DFT results

Within r²SCAN+rVV10, monoclinic BeB7 in Cm, No. 8 is found to have an E_f of -0.09 eV/atom.
Within r²SCAN, Zr5Ge3C in P63/mcm is found to have an E_f of -0.96 eV/atom.
orthorhombic Na2Pd3S4 in Immm, No. 71 was studied in r²SCAN, where its E_f equals -0.69 eV/atom.
tetragonal Y5Mg3 in P4/mmm, No. 123 was studied in PBE, where its E_f equals -0.07 eV/atom.
Within r²SCAN+rVV10, tetragonal BaPbBr4 in I4_1/amd, No. 141 is found to have an E_f of -1.76 eV/atom.
Within r²SCAN+rVV10, monoclinic TlBiGeS4 in P2_1/c, No. 14 is found to have an E_f of -0.48 eV/atom.
orthorhombic GeVO4 in Pmmm, No. 47 was studied in r²SCAN+U, where its E_f equals -2.19 eV/atom.
Within r²SCAN, hexagonal LaIr3Pt2 in P6/mmm, No. 191 is found to have an E_f of -0.56 eV/atom.
Within r²SCAN, hexagonal BaAuSb in P6_3/mmc, No. 194 is found to have an E_f of -1.08 eV/atom.
cubic CsKHg2F6 in Fm-3m, No. 225 was studied in r²SCAN, where its E_f equals -2.16 eV/atom.
CsAgMg2Te3 in Ama2 was studied in r²SCAN+rVV10, where its E_f equals -0.87 eV/atom.
Within PBEsol, orthorhombic CsGaH4 in Pnma, No. 62 is found to have an E_f of -0.22 eV/atom.